DFT results

Task: estimate the r2SCAN result for a free-standing (001) slab, 1.14 nm thick, of TaP (#109) (8 atomic planes, asymmetric termination (top: Ta), plus 9 ordered O adatoms per nm² on top, 300 K, I ∥ in-plane <100> axis of higher conductance, from atomic-sphere weights).
Answer: ballistic conductance projected onto layer 6 from the top (P), normalised to the total 2.2 %, ballistic conductance projected onto layer 7 from the top (Ta), normalised to the total 17.7 % and ballistic conductance projected onto layer 8 from the top (P), normalised to the total 10.2 %

Q: What does r2SCAN give for a free-standing 3.1 nm thick (0001) film of Al3Ir (P63/mmc) (24 atomic layers, both faces Al-terminated and cut 1.32 Å above the next Al/Ir layer, 300 K, current along [11-20], by projection on atomic spheres) (remark: magnetic here, unlike the bulk, perhaps spuriously)?
A: The ballistic conductance projected onto layer 1 from the top (Al), normalised to the total is 3.4 %, the relative contribution of atomic layer 2 from the top (aluminum and iridium) to the ballistic conductance is 15.0 %, the ballistic conductance projected onto layer 3 from the top (Al), normalised to the total is 1.3 %, the ballistic conductance projected onto layer 4 from the top (Al), normalised to the total is 0.8 %, the relative contribution of atomic layer 5 from the top (aluminum and iridium) to the ballistic conductance is 8.0 % and the ballistic conductance projected onto layer 6 from the top (Al), normalised to the total is 0.7 %.

Task: estimate the r2SCAN result for a free-standing (110) slab, 1.3 nm thick, of ScAl3 (#221) (thickness 9 atomic layers, two Al-terminated surfaces, plus an ordered top-side Cl adlayer, areal density 4.2 at./nm², T = 300 K, I ∥ [001], resolved by atomic-sphere weights).
Answer: fraction of the ballistic conductance carried by the adsorbed Cl atoms 1.5 %, ballistic conductance projected onto layer 1 from the top (Al), normalised to the total 5.0 %, relative contribution of atomic layer 2 from the top (aluminum and scandium) to the ballistic conductance 19.3 %, ballistic conductance projected onto layer 3 from the top (Al), normalised to the total 3.8 %, relative contribution of atomic layer 4 from the top (aluminum and scandium) to the ballistic conductance 13.9 % and ballistic conductance projected onto layer 5 from the top (Al), normalised to the total 4.8 %

Task: estimate the PBEsol result for a free-standing [100] nanowire (d = 2.11 nm) of AlCo (#221) (88 atoms/cell, cell formula Al44Co44, 300 K, I ∥ wire axis, site-projected within atomic spheres) (remark: another spin state competes).
Answer: ballistic conductance fraction at undercoordinated sites 60.0 %